First-principles data

Compound  Symmetry  System  Theory  Remark  Result  expt.
bare NiSi(010), in the setting Pnma, whose b is the shortest axis  -  surface Ni atom (bonded to 4 Si, and to O of the adsorbate; 0.1 Å above the adsorbate-free surface's top heavy atom) beside intact adsorbed RuO4, coverage 0.89 per nm²  r²SCAN+rVV10  the thin slab distorts; the surface is metastable, as it has a lower form; partly dissociated, with a bond stretched by over 18%; at best metastable, as a reacted form is lower  smallest bond length d(Ni–Si) 2.23 Å; maximum Ni–Si bond length 2.38 Å; surface–adsorbate Ni–O bond length 1.84 Å  -
β-ZrF4(-111)  -  ligand transfer F* + Sn(acac)2 → acac* + SnF(acac), which hands acac to a top Zr atom (originally bonded to 6 F), 1.80 nm² cell  r²SCAN+rVV10  this method missed its lab check on barriers; a lower path may exist; no saddle was found  ΔE‡ relative to the initial state 0.00 eV; maximum energy climb along the path through desorption, from any state to a later one 1.35 eV  -
amorphous SiO2 with 1.4 free OH per nm²  -  etch step (*O)3Si(OH) + HF(g) + H2O(g) → (*O)2SiF(OH) + *OH + H2O(g) (HF breaking the Si-O back bond, with H2O as the proton's relay), at the Si that starts bonded to O at 1.62, O at 1.63, O at 1.65 and O at 1.66 Å, whose 1.66 Å bond breaks, 1.45 nm² cell  RPBE//r²SCAN+rVV10  r2SCAN+rVV10 missed its lab check on barriers; a lower adsorbed state, with the proton already passed, may exist; one patch of a glass that a learned potential made; one site of one small amorphous model; the surface is metastable, as it has a lower form  activation energy from the adsorbed state 0.96 eV  -
aqueous cleavage of the Si-B bond of SiH2(OH)-BH3⁻ (a cluster model of boron-doped silicon) by water  -  in pure water, 3 extra waters treated explicitly, direct reaction without adduct formation, not the most favorable pathway found  DLPNO-CCSD(T)/CBS//B3LYP-D4 plus ωB97M-V/SMD solvation  this method missed its lab check  overall free-energy barrier ΔG‡ (25 °C, largest climb from the reactants or any earlier minimum) 151.5 kJ mol⁻¹  -
low-density amorphous InGaZnO4 (5.53 g/cm³)  -  O atom (bonded to 1 Ga and 2 Zn; 2.67 Å from the defect) at interstitial H (charge -1; as a hydroxyl; nearest metals Ga at 2.2 Å, Zn at 2.4 Å, In at 2.7 Å, Ga at 2.8 Å and Zn at 2.9 Å)  LAK on r²SCAN geometries  such values missed their lab check; a learned potential made the glass; metals trap two of the electrons, and in HSE06 such forms are almost never as stable as charge +1; includes a lasting rearrangement of the glass  C_Q (e²qQ/h) of ¹⁷O 4.17 MHz  -
ScCp2Cl adsorbed on Al/Sc-terminated Al3Sc(111)  -  -  RPBE//rev-vdW-DF2  the same calculation in rev-vdW-DF2 missed its lab check  binding energy to the surface (negative if bound) -0.16 eV; reaction energy to form it from solid scandium and gaseous CH4, HCl and H2 8.98 eV  -
the gas-phase dissociative ionization e⁻ + ZnMe(nBu) → Zn(nBu) + CH3⁺ + 2 e⁻  -  -  PBE0-D3(BJ)//ωB97X-D3(BJ)  not checked against measurements  minimum energy thermochemically required for the reaction at 0 K 13.00 eV  -
molybdenite (MoS2)  P63/mmc, no. 194  complex formed by carbon substituting for sulfur and an interstitial hydrogen atom, 2H polytype, at the measured lattice, charge -1, atom: C with 1 H at 1.09 Å and 3 Mo at 2.11 Å, part of the defect  HSE06 ΔSCF on r²SCAN geometries  such values missed their lab check  C 1s core-level binding energy shift relative to substitutional C on the S site in charge state -2 0.99 eV  -
the reaction SiOH* → OH* + Si* on Mo(110)  -  -  r²SCAN+rVV10//rev-vdW-DF2  not checked against measurements  energy of reaction with all species adsorbed separately -0.31 eV  -
BN  F-43m  Ge on B's site, charge +1, no free-carrier scattering, 1e20 defects/cm³  HSE06 (partly with r²SCAN force constants) + T-matrix and Boltzmann transport  the same calculation in r2SCAN missed its lab check on dopants that give free carriers; the defect's scattering is probably a little low; from a small supercell, whose images affect the defect strongly  avg. phonon-defect relaxation rate 1/τ_def (f = 3 THz) 0.73 ns⁻¹; avg. phonon-defect relaxation rate 1/τ_def (f = 4 THz) 3.1 ns⁻¹; avg. phonon-defect relaxation rate 1/τ_def (f = 6 THz) 51 ns⁻¹; avg. phonon-defect relaxation rate 1/τ_def (f = 8 THz) 600 ns⁻¹; avg. phonon-defect relaxation rate 1/τ_def (f = 12 THz) 92 ns⁻¹; avg. phonon-defect relaxation rate 1/τ_def (f = 16 THz) 87 ns⁻¹  -
Ru (0001), bare  -  reaction Ru(PhEt)(Et-chd) → Ru(PhEt)* + Et-chd* (Ru(PhEt)(Et-chd) = (1-ethyl-1,4-cyclohexadiene)(ethylbenzene)ruthenium) at a full inhibitor layer of pyridine (bound by pyridine → pyridine*; 2.5 per nm²), less one molecule per cell,, in-plane cell area 1.57 nm²  rev-vdW-DF2//r²SCAN+rVV10  not checked against measurements  ΔE_r for forming the adsorbed products from the non-interacting reactants -2.22 eV  -
Al3Ta(102) slab  I4/mmm, no. 139  axes: 3.8 × 3.8 × 8.6 Å  RPBE//rev-vdW-DF2  not checked against measurements  WF 4.1 eV  Al3Ta (phase not stated): work function = 3 eV (1500 K, approximate)
amorphous Ga2O3  -  Ga atom (bonded to 4 O at 1.80 to 1.88 Å), defect-free, quenched sample 1  r²SCAN with semicore states  such values missed their lab check; a learned potential made the glass  NQCC C_Q for Ga-71 17.7 MHz  -
Zr(NEtMe)4 adsorbed on Si(100)-(2×1), with one OH and one H on each dimer, and every OH on the same side of the row  -  coverage 0.42 per nm², reacted: ZrC12H33N4 (with H from the surface, on O)  RPBE-D3//r²SCAN+rVV10  not checked against measurements; other products may be lower  reactive adsorption energy from the gas (negative if exothermic) -2.24 eV  -
BaMg2Ge2  I4/mmm  r2SCAN structure  r²SCAN+SOC  -  ⟨v_F⟩ 4.85 ×10⁵ m/s  -
elementary step CH3NC(CH3)NCH* + * → CH3NC(CH3)NC* + H* on Ir(111)  -  -  rev-vdW-DF2  -  breaking C-H bond distance at the TS 1.32 Å; magnitude of the TS imaginary frequency with the slab atoms held fixed 202 cm^-1; q_ads(TS), net Bader charge -0.38 e; zero-point energy correction to the forward activation energy -0.13 eV  -
pseudomorphic Rh overlayer on Nb(100)  -  -  rev-vdW-DF2  the same calculation in r2SCAN+rVV10 missed its lab check on wetting  incremental formation energy per atom of layer 1 vs. unstrained bulk metal (negative values indicate wetting) -1.21 eV; ΔE_f (ML 2) per atom vs. unstrained bulk metal 0.65 eV; ΔE_f (ML 3) per atom vs. unstrained bulk metal 0.22 eV; change in surface energy on adding the first monolayer, relative to the bulk metal -1.79 J/m2; energy released per atom on forming the first monolayer from free gas-phase atoms (positive if exothermic) 7.33 eV; energy per atom to bury the first monolayer beneath the top substrate layer 0.79 eV  -
gas-phase dissociative electron attachment e⁻ + WOCl4(PMe3) → WOCl3(PMe3) + Cl⁻  -  -  ωB97M-V//ωB97X-D3(BJ)  not checked against measurements  minimum energy thermochemically required for the reaction at 0 K -1.53 eV  -
Rh_i in amorphous Al2O3  -  q = +2 e, Fermi level in mid-gap, arithmetic mean over the global-minimum sites of the cells  r2SCAN meta-GGA  not checked against measurements; a learned potential made the glass  solution energy with respect to elemental bulk Rh 3.71 eV; E_sol vs. isolated Rh atom -1.69 eV  -
OH-terminated amorphous HfO2 (6.7 OH nm⁻²)  -  reaction Hf(NMe2)4 → HfC8H24N4(H)* (in which the surface's O-H bond parts, with what it took from the surface in brackets; Hf(NMe2)4 = tetrakis(dimethylamido)hafnium) at a full inhibitor layer of pivalic acid (bound by tBuCOOH + OH* → C5H9O2* + H2O; 3.3 per nm²), less one molecule per cell,, 10 Pa gas pressure, 1.19 nm² cell  transition-state theory on rev-vdW-DF2//r²SCAN+rVV10  not checked against measurements; a product has no bond to the surface, and might desorb; an unconfirmed saddle; one patch of a glass that a learned potential made; the product can fall back, so it assumes a further step that takes 1 s; with estimated vibrations  base-10 logarithm of the per-site net rate in s⁻¹ at 150 °C, assuming no competing reactions -16.8; base-10 logarithm of the per-site net rate in s⁻¹ at 250 °C, assuming no competing reactions -17.6; base-10 logarithm of the per-site net rate in s⁻¹ at 350 °C, assuming no competing reactions -18.1  -
amorphous Al2O3 film on amorphous InGaZn4O7  -  O atom (bonded to 1 H at 0.97 Å and 3 Al at 1.91 to 1.98 Å; bonded to the added H; 1.8 Å into the amorphous Al2O3 from the interface) at interstitial H (charge +1; 1.1 Å into the amorphous Al2O3 from the interface) in a stack  r²SCAN ΔSCF on HSE06 geometries  atoms' shifts narrowly missed their lab check; one small model of the interface  O 1s core-level shift (CLS) referenced to the same atom in the defect-free cell 3.20 eV  -
reaction in which Br2 in water oxidizes the germanium–tellurium bond of the GeTe model cluster GeH2(OH)-TeGeH3  -  1 M etchant, +3 explicit H2O, multi-step oxidation  ωB97M-V/SMD//B3LYP-D4  this method missed its lab check; rough, as its top isn't a saddle  gas-phase electronic contribution to ΔG‡ at 25 °C -46.6 kJ mol⁻¹; implicit solvation contribution to the free energy barrier at 25 °C 24.3 kJ mol⁻¹; ΔZPE term of the free-energy barrier ΔG‡ at 25 °C 6.9 kJ mol⁻¹; thermal enthalpy term ΔH‡_therm of the Gibbs energy of activation at 25 °C -0.5 kJ mol⁻¹; contribution of the entropy of activation to ΔG‡ at 25 °C (−TΔS‡) 58.5 kJ mol⁻¹  -
the gas-phase reaction BCl2(hfac) → BCl2 + hfac  -  hfac: hexafluoroacetylacetonato  CCSD(T)//PBE0-D3(BJ)  not checked against measurements  BDE at 298 K 530.5 kJ mol⁻¹  -
a single Ag adatom at a B step (with a triangular microfacet) of Ag(111)  -  -  r²SCAN+rVV10  -  E(step foot) − E(terrace) -0.558 eV  -